Zr3MoN5 (Pnma, #62) by r2SCAN meta-GGA => energy of formation -1.47 eV per atom
LuGa3O6 (Pca21, #29) by r2SCAN meta-GGA => energy of formation -2.52 eV per atom
Rb4Ti2NH2OF15 (P1, #1) by r2SCAN meta-GGA => energy of formation -2.85 eV per atom
YNbF6 (Imm2, #44) by r2SCAN meta-GGA => energy of formation -3.71 eV per atom
Li2WS4 (I-42m, #121) by r2SCAN+D4 => energy of formation -0.96 eV per atom
Mn3Co4Pt (Amm2, #38) by r2SCAN meta-GGA => energy of formation -0.14 eV per atom
CaZnMnN2 (P3m1, #156) by r2SCAN meta-GGA => energy of formation -0.62 eV per atom
TaRu (P2/m, #10) by r2SCAN meta-GGA => energy of formation -0.42 eV per atom
AlVMoO4 (Imma) by r2SCAN+U => energy of formation -2.52 eV per atom
Zr2TiMo4Se14 (P312) by r2SCAN+rVV10 => energy of formation -1.04 eV per atom
Fe4Os (Fmmm, #69) by r2SCAN meta-GGA => energy of formation 0.09 eV per atom
Ca5MgFe4(CO2)2(CO3)12 (P1) by r2SCAN+U => energy of formation -1.97 eV per atom
GaReI6 (P-1) by r2SCAN+rVV10 => energy of formation -0.24 eV per atom
Ga2Sn2O3 (P2/m, #10) by r2SCAN+rVV10 => energy of formation -1.46 eV per atom
MnFe8 (I4/mmm) by r2SCAN meta-GGA => energy of formation 0.05 eV per atom
La2NbO5 (P4/m, #83) by r2SCAN meta-GGA => energy of formation -3.42 eV per atom